Relaxed structures from a DFT study of an adatom of N on free-standing monolayer MoSi2N4

They can include metastable forms and reference structures, such as a clean host or a free molecule. Learned potentials proposed many of the starting structures, and made any amorphous part.

A slab (Mo36N145Si72, charge -1), relaxed in r2SCAN+rVV10:
253
Lattice="17.3378 0 0 -8.6689 15.015 0 0 0 23" pbc="T T F"
N 1.438 0.837 7.62
N 4.329 0.836 7.608
N 7.224 0.836 7.602
N 10.12 0.836 7.608
N 13.011 0.837 7.62
N 15.893 0.837 7.623
N -0.003 3.333 7.614
N 2.885 3.333 7.601
N 5.778 3.333 7.591
N 8.671 3.333 7.591
N 11.563 3.333 7.601
N 14.451 3.333 7.614
N -1.445 5.837 7.598
N 1.441 5.836 7.591
N 4.331 5.834 7.583
N 7.224 5.833 7.581
N 10.117 5.834 7.583
N 13.007 5.836 7.591
N -2.888 8.344 7.59
N -0.001 8.344 7.59
N 2.886 8.341 7.581
N 5.777 8.337 7.576
N 8.671 8.337 7.576
N 11.563 8.341 7.581
N -4.334 10.849 7.593
N 1.445 10.849 7.593
N 4.332 10.844 7.582
N 7.224 10.843 7.58
N 10.117 10.844 7.582
N -1.445 10.85 7.596
N 5.78 13.349 7.602
N 8.668 13.349 7.602
N -5.784 13.352 7.606
N -2.892 13.353 7.603
N 0.003 13.353 7.603
N 2.895 13.352 7.606
Si -0.004 1.67 8.135
Si 2.883 1.669 8.119
Si 5.777 1.668 8.104
Si 8.672 1.668 8.104
Si 11.565 1.669 8.119
Si 14.452 1.67 8.135
Si -1.445 4.17 8.118
Si 1.441 4.169 8.107
Si 4.332 4.166 8.094
Si 7.224 4.166 8.09
Si 10.117 4.166 8.094
Si 13.007 4.169 8.107
Si -2.888 6.674 8.096
Si -0.001 6.674 8.096
Si 2.887 6.671 8.086
Si 5.778 6.668 8.081
Si 8.671 6.668 8.081
Si 11.562 6.671 8.086
Si -4.333 9.178 8.09
Si -1.445 9.18 8.095
Si 1.444 9.178 8.091
Si 4.332 9.174 8.081
Si 7.224 9.171 8.077
Si 10.116 9.174 8.081
Si -5.781 11.681 8.097
Si -2.89 11.683 8.1
Si 0.001 11.683 8.1
Si 2.892 11.681 8.097
Si 5.779 11.677 8.086
Si 8.67 11.677 8.086
Si -7.229 14.184 8.117
Si -4.339 14.184 8.11
Si -1.445 14.184 8.105
Si 1.45 14.184 8.11
Si 4.34 14.184 8.118
Si 7.224 14.183 8.115
N 2.877 1.667 9.85
N 5.775 1.665 9.836
N 8.674 1.665 9.836
N 11.571 1.667 9.85
N -1.445 4.174 9.846
N 1.442 4.171 9.835
N 4.334 4.162 9.824
N 7.224 4.16 9.821
N 10.115 4.162 9.824
N 13.007 4.171 9.835
N -2.889 6.682 9.826
N 0 6.682 9.826
N 2.889 6.675 9.816
N 5.779 6.663 9.811
N 8.67 6.663 9.811
N 11.56 6.675 9.816
N -4.334 9.182 9.822
N -1.445 9.185 9.826
N 1.445 9.182 9.822
N 4.331 9.171 9.811
N 7.224 9.164 9.807
N 10.118 9.171 9.811
N -5.782 11.683 9.829
N -2.891 11.685 9.831
N 0.002 11.685 9.831
N 2.892 11.683 9.829
N 5.772 11.667 9.815
N 8.676 11.667 9.815
N -7.233 14.189 9.849
N -4.342 14.185 9.841
N -1.445 14.184 9.837
N 1.453 14.185 9.841
N 4.344 14.189 9.849
N 7.224 14.182 9.843
N -0.009 1.674 9.868
N 14.457 1.674 9.868
Mo 7.224 12.483 11.05
Mo 2.88 0.001 11.094
Mo 5.776 0 11.082
Mo 8.673 0 11.082
Mo 11.569 0.001 11.094
Mo 14.455 0.006 11.107
Mo 17.331 0.006 11.107
Mo -1.445 2.512 11.124
Mo 1.432 2.509 11.105
Mo 4.328 2.499 11.083
Mo 7.224 2.497 11.076
Mo 10.121 2.499 11.083
Mo 13.017 2.509 11.105
Mo -2.891 5.018 11.076
Mo 0.002 5.018 11.076
Mo 2.894 5.008 11.063
Mo 5.78 4.997 11.063
Mo 8.669 4.997 11.063
Mo 11.555 5.008 11.063
Mo -4.336 7.514 11.066
Mo -1.445 7.517 11.071
Mo 1.447 7.514 11.066
Mo 4.336 7.503 11.055
Mo 7.224 7.495 11.052
Mo 10.113 7.503 11.055
Mo -5.781 10.011 11.066
Mo -2.891 10.016 11.072
Mo 0.002 10.016 11.072
Mo 2.892 10.011 11.066
Mo 5.778 9.995 11.053
Mo 8.67 9.995 11.053
Mo -4.339 12.516 11.079
Mo -1.445 12.516 11.077
Mo 1.449 12.516 11.079
Mo 4.34 12.511 11.078
Mo 10.109 12.511 11.077
N 2.88 1.669 12.34
N 5.777 1.667 12.325
N 8.672 1.667 12.325
N 11.569 1.669 12.34
N -1.445 4.208 12.327
N 1.463 4.199 12.307
N 4.337 4.173 12.313
N 7.224 4.167 12.312
N 10.112 4.173 12.313
N 12.986 4.199 12.307
N -2.894 6.691 12.316
N 0.004 6.691 12.316
N 2.898 6.68 12.303
N 5.781 6.666 12.3
N 8.667 6.666 12.3
N 11.551 6.68 12.303
N -4.339 9.182 12.312
N -1.445 9.186 12.316
N 1.449 9.182 12.312
N 4.337 9.165 12.301
N 7.224 9.156 12.294
N 10.112 9.165 12.301
N 5.78 11.645 12.305
N 8.669 11.645 12.305
N -5.785 11.676 12.319
N -2.891 11.682 12.32
N 0.002 11.682 12.32
N 2.895 11.676 12.319
N 7.224 14.095 12.288
N -7.237 14.178 12.342
N -4.338 14.18 12.329
N -1.445 14.182 12.325
N 1.449 14.18 12.329
N 4.347 14.178 12.342
N -0.007 1.699 12.391
N 14.456 1.699 12.391
Si 1.46 4.219 14.037
Si 4.331 4.167 14.047
Si 7.224 4.162 14.045
Si 10.117 4.167 14.047
Si 12.989 4.219 14.037
Si 2.896 6.686 14.037
Si 5.779 6.659 14.032
Si 8.669 6.659 14.032
Si 11.552 6.686 14.037
Si 7.224 9.142 14.026
Si -4.337 9.189 14.046
Si 1.447 9.189 14.046
Si 4.329 9.155 14.034
Si 10.119 9.155 14.034
Si 5.759 11.604 14.039
Si 8.69 11.604 14.039
Si 7.224 13.931 13.999
Si 2.848 1.672 14.079
Si 5.769 1.666 14.059
Si 8.68 1.666 14.059
Si 11.601 1.672 14.079
Si -1.445 4.225 14.072
Si -2.894 6.701 14.052
Si 0.005 6.701 14.052
Si -1.445 9.194 14.051
Si -5.783 11.683 14.053
Si -2.892 11.69 14.054
Si 0.002 11.69 14.054
Si 2.894 11.683 14.053
Si -7.256 14.19 14.079
Si -4.349 14.188 14.065
Si -1.445 14.187 14.059
Si 1.46 14.188 14.065
Si 4.367 14.19 14.079
Si -0.101 1.717 14.241
Si 14.549 1.717 14.241
N 15.893 0.525 14.256
N 5.778 3.337 14.55
N 8.67 3.337 14.55
N 2.888 3.352 14.549
N 11.561 3.352 14.549
N 0.036 3.465 14.531
N 14.412 3.465 14.531
N 4.336 5.84 14.538
N 7.224 5.831 14.537
N 10.113 5.84 14.538
N 1.46 5.884 14.543
N 12.988 5.884 14.543
N 2.888 8.346 14.542
N 5.777 8.323 14.532
N 8.672 8.323 14.532
N 11.56 8.346 14.542
N -2.892 8.37 14.549
N 0.003 8.37 14.549
N 4.316 10.805 14.547
N 7.224 10.796 14.532
N 10.132 10.805 14.547
N 1.411 0.839 14.601
N 4.319 0.841 14.561
N 7.224 0.839 14.556
N 10.13 0.841 14.561
N 13.037 0.84 14.601
N -1.445 5.902 14.555
N -4.335 10.855 14.551
N -1.445 10.861 14.552
N 1.446 10.855 14.551
N 5.753 13.236 14.56
N 8.696 13.236 14.56
N -5.792 13.349 14.559
N 2.902 13.349 14.559
N -2.894 13.356 14.557
N 0.004 13.356 14.557
N 15.893 1.557 15.424

A slab (Mo36N145Si72, charge -1), relaxed in r2SCAN+rVV10:
253
Lattice="17.3378 0 0 -8.6689 15.015 0 0 0 23" pbc="T T F"
N 1.444 0.833 7.24
N 4.333 0.833 7.238
N 7.224 0.833 7.237
N 10.114 0.833 7.238
N 13.004 0.833 7.24
N 15.893 0.838 7.225
N 0 3.337 7.236
N 2.889 3.335 7.237
N 5.779 3.335 7.235
N 8.669 3.335 7.235
N 11.559 3.335 7.237
N 14.448 3.337 7.236
N -1.445 5.84 7.235
N 1.444 5.839 7.235
N 4.334 5.838 7.233
N 7.224 5.838 7.233
N 10.114 5.838 7.233
N 13.004 5.839 7.234
N -2.889 8.342 7.235
N 0 8.342 7.235
N 2.889 8.341 7.233
N 5.779 8.341 7.233
N 8.669 8.341 7.233
N 11.559 8.341 7.233
N -4.334 10.844 7.236
N -1.445 10.845 7.236
N 1.444 10.844 7.236
N 4.333 10.844 7.234
N 7.224 10.844 7.235
N 10.114 10.844 7.234
N -5.779 13.347 7.238
N -2.89 13.347 7.238
N 0 13.347 7.238
N 2.89 13.347 7.238
N 5.776 13.345 7.224
N 8.672 13.345 7.224
Si -0.002 1.667 7.744
Si 2.887 1.666 7.742
Si 5.778 1.667 7.739
Si 8.67 1.667 7.739
Si 11.561 1.666 7.742
Si 14.45 1.667 7.744
Si -1.445 4.17 7.739
Si 1.443 4.17 7.738
Si 4.333 4.169 7.737
Si 7.224 4.17 7.736
Si 10.115 4.169 7.737
Si 13.005 4.17 7.738
Si -2.889 6.673 7.737
Si 0 6.673 7.737
Si 2.889 6.673 7.736
Si 5.779 6.673 7.735
Si 8.669 6.673 7.735
Si 11.559 6.673 7.736
Si -4.335 9.176 7.737
Si -1.445 9.176 7.738
Si 1.445 9.176 7.737
Si 4.334 9.177 7.736
Si 7.224 9.178 7.736
Si 10.113 9.177 7.736
Si -5.781 11.679 7.74
Si -2.89 11.679 7.739
Si 0.001 11.678 7.739
Si 2.891 11.679 7.74
Si 5.779 11.68 7.741
Si 8.669 11.68 7.741
Si -7.227 14.18 7.746
Si -4.337 14.18 7.742
Si -1.445 14.18 7.74
Si 1.447 14.18 7.742
Si 4.337 14.18 7.746
Si 7.224 14.181 7.718
N 7.224 14.181 9.441
N -0.004 1.669 9.472
N 2.888 1.666 9.473
N 5.778 1.666 9.47
N 8.669 1.666 9.47
N 11.56 1.666 9.473
N 14.452 1.669 9.472
N -1.445 4.173 9.47
N 1.444 4.171 9.469
N 4.334 4.169 9.468
N 7.224 4.169 9.467
N 10.114 4.169 9.468
N 13.004 4.171 9.469
N -2.889 6.674 9.469
N 0 6.674 9.469
N 2.889 6.674 9.467
N 5.779 6.672 9.466
N 8.669 6.672 9.466
N 11.559 6.674 9.467
N -4.334 9.176 9.469
N -1.445 9.176 9.469
N 1.444 9.176 9.469
N 4.334 9.176 9.467
N 7.224 9.175 9.467
N 10.114 9.176 9.467
N -5.779 11.678 9.471
N -2.89 11.678 9.471
N 0 11.678 9.471
N 2.889 11.678 9.471
N 5.777 11.682 9.469
N 8.671 11.682 9.469
N -7.228 14.177 9.475
N -4.338 14.18 9.473
N -1.445 14.18 9.472
N 1.448 14.18 9.473
N 4.339 14.177 9.475
Mo -1.445 2.505 10.716
Mo 1.444 2.501 10.716
Mo 4.333 2.501 10.714
Mo 7.224 2.501 10.714
Mo 10.115 2.501 10.714
Mo 13.004 2.501 10.716
Mo -2.89 5.006 10.715
Mo 0 5.006 10.715
Mo 2.89 5.005 10.712
Mo 5.779 5.004 10.711
Mo 8.669 5.004 10.711
Mo 11.558 5.005 10.712
Mo -4.335 7.508 10.713
Mo -1.445 7.508 10.714
Mo 1.445 7.508 10.713
Mo 4.335 7.508 10.71
Mo 7.224 7.508 10.71
Mo 10.113 7.508 10.71
Mo -5.78 10.01 10.713
Mo -2.89 10.01 10.715
Mo 0 10.01 10.715
Mo 2.89 10.01 10.714
Mo 5.781 10.012 10.712
Mo 8.667 10.012 10.712
Mo -4.336 12.512 10.716
Mo -1.445 12.512 10.716
Mo 1.446 12.512 10.716
Mo 4.337 12.512 10.718
Mo 7.224 12.539 10.711
Mo 10.111 12.512 10.718
Mo -5.787 15.013 10.721
Mo -2.892 15.013 10.716
Mo 0.002 15.013 10.716
Mo 2.897 15.013 10.721
Mo 5.805 15 10.716
Mo 8.643 15 10.716
N 7.224 14.179 11.912
N -0.009 1.667 11.962
N 2.889 1.669 11.96
N 5.779 1.667 11.959
N 8.669 1.667 11.959
N 11.559 1.669 11.96
N 14.457 1.667 11.961
N -1.445 4.175 11.96
N 1.448 4.175 11.958
N 4.335 4.171 11.956
N 7.224 4.17 11.956
N 10.113 4.171 11.956
N 13 4.175 11.958
N -2.89 6.675 11.959
N 0.001 6.675 11.959
N 2.891 6.674 11.956
N 5.779 6.672 11.954
N 8.668 6.672 11.954
N 11.557 6.674 11.956
N -4.335 9.176 11.958
N -1.445 9.176 11.959
N 1.445 9.176 11.958
N 4.335 9.173 11.955
N 7.224 9.175 11.955
N 10.113 9.173 11.955
N -5.779 11.676 11.959
N -2.89 11.677 11.96
N 0 11.677 11.96
N 2.889 11.676 11.96
N 5.782 11.685 11.959
N 8.666 11.685 11.959
N -7.244 14.172 11.974
N -4.336 14.18 11.961
N -1.445 14.18 11.96
N 1.446 14.18 11.961
N 4.354 14.171 11.974
Si 0.028 1.688 13.682
Si 2.889 1.665 13.694
Si 5.778 1.666 13.692
Si 8.67 1.666 13.692
Si 11.559 1.665 13.694
Si 14.42 1.688 13.682
Si -1.445 4.172 13.696
Si 1.45 4.18 13.691
Si 4.335 4.17 13.689
Si 7.224 4.169 13.689
Si 10.113 4.17 13.689
Si 12.998 4.18 13.691
Si -2.89 6.676 13.692
Si 0 6.676 13.693
Si 2.892 6.677 13.689
Si 5.78 6.673 13.687
Si 8.668 6.673 13.687
Si 11.556 6.677 13.689
Si -4.336 9.178 13.692
Si -1.445 9.178 13.693
Si 1.447 9.178 13.692
Si 4.336 9.177 13.687
Si 7.224 9.174 13.688
Si 10.112 9.177 13.687
Si -5.786 11.68 13.694
Si -2.892 11.679 13.694
Si 0.002 11.679 13.694
Si 2.896 11.68 13.694
Si 5.789 11.681 13.684
Si 8.659 11.681 13.684
Si -7.256 14.175 13.707
Si -4.343 14.178 13.694
Si -1.445 14.179 13.693
Si 1.453 14.178 13.694
Si 4.365 14.175 13.707
N 1.448 0.835 14.192
N 4.336 0.833 14.193
N 7.224 0.833 14.192
N 10.112 0.833 14.192
N 13 0.835 14.192
N 15.893 0.919 14.195
N 2.892 3.338 14.189
N 5.78 3.336 14.19
N 8.668 3.336 14.189
N 11.556 3.338 14.189
N 0.011 3.355 14.189
N 14.437 3.355 14.189
N -1.445 5.845 14.192
N 1.449 5.848 14.191
N 4.335 5.839 14.188
N 7.224 5.837 14.188
N 10.113 5.839 14.188
N 12.999 5.848 14.191
N -2.89 8.345 14.192
N 0 8.345 14.192
N 2.891 8.342 14.19
N 5.779 8.338 14.187
N 8.669 8.338 14.187
N 11.557 8.343 14.19
N -4.336 10.845 14.193
N -1.445 10.846 14.193
N 1.446 10.845 14.193
N 4.337 10.837 14.183
N 7.224 10.835 14.191
N 10.111 10.838 14.183
N -5.785 13.347 14.191
N -2.891 13.347 14.193
N 0.001 13.347 14.193
N 2.895 13.347 14.191
N 5.758 13.301 14.275
N 8.689 13.301 14.276
Si 7.223 14.179 14.614
N 15.891 0.369 15.776

A slab (Mo36N145Si72, charge -1), relaxed in HSE06:
253
Lattice="17.2989 0 0 -8.6494 14.9813 0 0 0 23" pbc="T T F"
N 4.313 0.833 7.825
N 7.203 0.831 7.806
N 10.093 0.831 7.81
N 12.98 0.833 7.833
N 2.874 3.324 7.826
N 5.759 3.326 7.801
N 8.647 3.326 7.794
N 11.535 3.327 7.806
N 14.419 3.322 7.837
N -1.442 5.815 7.829
N 1.436 5.816 7.825
N 4.318 5.822 7.801
N 7.204 5.824 7.789
N 10.092 5.825 7.789
N 12.977 5.822 7.806
N -2.882 8.32 7.812
N -0.002 8.317 7.817
N 2.879 8.319 7.806
N 5.762 8.322 7.794
N 8.649 8.324 7.789
N 11.535 8.324 7.794
N -4.327 10.823 7.812
N -1.443 10.819 7.815
N 1.442 10.82 7.814
N 4.325 10.822 7.81
N 7.207 10.823 7.806
N 10.089 10.825 7.807
N -5.776 13.322 7.829
N -2.889 13.319 7.817
N 0 13.317 7.814
N 2.888 13.319 7.821
N 5.77 13.321 7.833
N 8.645 13.323 7.837
N 1.43 0.834 7.851
N 15.857 0.832 7.86
N -0.005 3.319 7.851
Si 2.874 1.664 8.344
Si 5.76 1.663 8.313
Si 8.647 1.663 8.306
Si 11.534 1.664 8.32
Si 1.436 4.154 8.344
Si 4.318 4.158 8.312
Si 7.203 4.159 8.296
Si 10.09 4.16 8.296
Si 12.975 4.159 8.319
Si -2.882 6.654 8.321
Si -0.002 6.652 8.329
Si 2.879 6.654 8.313
Si 5.762 6.656 8.296
Si 8.648 6.657 8.29
Si 11.534 6.658 8.297
Si -4.325 9.155 8.31
Si -1.442 9.153 8.319
Si 1.44 9.153 8.316
Si 4.322 9.154 8.306
Si 7.206 9.155 8.297
Si 10.091 9.156 8.297
Si -5.77 11.655 8.321
Si -2.886 11.653 8.319
Si 0 11.652 8.318
Si 2.884 11.653 8.319
Si 5.767 11.654 8.32
Si 8.648 11.654 8.319
Si -1.445 14.149 8.316
Si 1.443 14.15 8.319
Si -4.332 14.15 8.329
Si 4.328 14.151 8.336
Si -0.005 1.662 8.376
Si 14.417 1.663 8.358
Si -1.443 4.154 8.351
Si -7.215 14.152 8.351
Si 7.207 14.15 8.358
N 5.761 1.662 10.043
N 8.647 1.661 10.036
N 11.534 1.665 10.05
N 4.318 4.158 10.041
N 7.202 4.158 10.026
N 10.085 4.16 10.026
N 12.974 4.161 10.048
N 2.878 6.655 10.043
N 5.76 6.655 10.026
N 8.645 6.656 10.02
N 11.534 6.662 10.027
N -4.322 9.157 10.041
N -1.44 9.154 10.05
N 1.44 9.155 10.047
N 4.32 9.155 10.036
N 7.203 9.151 10.026
N 10.095 9.154 10.027
N -2.883 11.654 10.05
N 0.001 11.653 10.049
N 2.885 11.655 10.05
N 5.767 11.654 10.05
N 8.649 11.653 10.048
N -1.442 14.148 10.047
N 1.445 14.149 10.05
N -0.011 1.658 10.111
N 2.866 1.665 10.074
N 14.418 1.662 10.09
N -1.44 4.149 10.082
N 1.433 4.146 10.074
N -2.88 6.655 10.051
N -0.002 6.652 10.059
N -5.767 11.656 10.051
N -7.218 14.156 10.082
N -4.331 14.151 10.059
N 4.333 14.154 10.067
N 7.207 14.152 10.09
Mo 2.881 0.002 11.303
Mo 5.766 0 11.28
Mo 8.649 0.001 11.276
Mo 11.532 0.002 11.287
Mo 14.413 -0.001 11.323
Mo 1.428 2.489 11.337
Mo 4.323 2.498 11.28
Mo 7.206 2.497 11.265
Mo 10.085 2.499 11.266
Mo 12.965 2.502 11.294
Mo 15.852 2.492 11.341
Mo 0 4.991 11.303
Mo 2.883 4.992 11.28
Mo 5.764 4.993 11.261
Mo 8.643 4.993 11.253
Mo 11.521 5 11.256
Mo 14.413 4.995 11.291
Mo -4.326 7.492 11.271
Mo -1.441 7.49 11.285
Mo 1.442 7.49 11.281
Mo 4.324 7.489 11.265
Mo 7.204 7.485 11.253
Mo 10.087 7.489 11.252
Mo -5.766 9.986 11.271
Mo -2.882 9.988 11.278
Mo 0.001 9.988 11.28
Mo 2.884 9.987 11.276
Mo 5.765 9.981 11.266
Mo 8.649 9.975 11.256
Mo -4.325 12.485 11.285
Mo -1.441 12.485 11.28
Mo 1.443 12.485 11.281
Mo 4.326 12.483 11.287
Mo 7.208 12.474 11.294
Mo 10.09 12.482 11.291
Mo 8.642 14.979 11.341
N 2.904 1.671 12.526
N 5.774 1.669 12.504
N 8.646 1.669 12.499
N 11.513 1.673 12.508
N -1.442 4.17 12.543
N 1.457 4.176 12.526
N 4.334 4.167 12.503
N 7.207 4.164 12.49
N 10.078 4.169 12.487
N 12.938 4.189 12.493
N -2.888 6.664 12.514
N 0.003 6.666 12.52
N 2.891 6.662 12.504
N 5.768 6.656 12.49
N 8.644 6.655 12.482
N 11.519 6.664 12.488
N 4.327 9.15 12.499
N 7.208 9.14 12.487
N 10.089 9.141 12.488
N -4.326 9.154 12.505
N -1.44 9.158 12.512
N 1.444 9.157 12.51
N -5.764 11.645 12.514
N 5.764 11.631 12.508
N 8.655 11.607 12.493
N -2.88 11.652 12.512
N 0.002 11.653 12.511
N 2.884 11.65 12.513
N -7.2 14.144 12.543
N -4.317 14.148 12.52
N 4.319 14.146 12.527
N -1.438 14.15 12.51
N 1.44 14.151 12.513
N -0.039 1.642 12.626
N 14.393 1.674 12.563
N 7.204 14.125 12.563
Si 5.779 1.667 14.238
Si 8.644 1.668 14.233
Si 11.503 1.677 14.242
Si 4.337 4.169 14.237
Si 7.207 4.164 14.223
Si 10.073 4.171 14.22
Si 12.918 4.245 14.223
Si 2.892 6.669 14.238
Si 5.768 6.656 14.223
Si 8.644 6.655 14.214
Si 11.517 6.681 14.221
Si 4.325 9.149 14.233
Si 7.207 9.135 14.221
Si 10.103 9.13 14.221
Si -4.318 9.159 14.24
Si -1.435 9.161 14.247
Si 1.446 9.161 14.244
Si 5.763 11.62 14.242
Si 8.693 11.562 14.223
Si -2.875 11.655 14.246
Si 0.006 11.656 14.245
Si 2.889 11.657 14.248
Si -1.434 14.15 14.244
Si 1.448 14.152 14.248
Si 2.914 1.676 14.264
Si 14.301 1.823 14.307
Si -1.427 4.162 14.296
Si 1.467 4.183 14.264
Si -2.879 6.669 14.251
Si 0.007 6.666 14.257
Si -5.755 11.65 14.251
Si 7.288 13.971 14.307
Si -7.2 14.161 14.295
Si -4.314 14.151 14.257
Si 4.342 14.159 14.263
Si -0.046 1.638 14.453
N 4.362 0.835 14.748
N 7.216 0.834 14.74
N 10.072 0.837 14.743
N 2.916 3.348 14.748
N 5.778 3.334 14.733
N 8.642 3.334 14.727
N 11.504 3.352 14.725
N 14.326 3.501 14.729
N 4.334 5.834 14.733
N 7.208 5.826 14.722
N 10.081 5.834 14.719
N 1.463 5.857 14.749
N 12.944 5.888 14.737
N -2.877 8.336 14.744
N 0.007 8.337 14.748
N 2.888 8.329 14.74
N 5.767 8.314 14.727
N 8.652 8.311 14.719
N 11.537 8.326 14.732
N -4.311 10.818 14.744
N -1.433 10.825 14.746
N 1.447 10.825 14.746
N 4.32 10.801 14.743
N 7.214 10.784 14.725
N 10.13 10.763 14.737
N 8.754 13.153 14.729
N -2.868 13.316 14.748
N 0.007 13.319 14.746
N 2.888 13.32 14.75
N 12.921 0.847 14.751
N 1.534 0.85 14.781
N 0.062 3.4 14.781
N -1.436 5.854 14.757
N -5.739 13.307 14.757
N 5.752 13.263 14.751
N 16.364 0.295 15.211
N 15.645 1.54 15.211
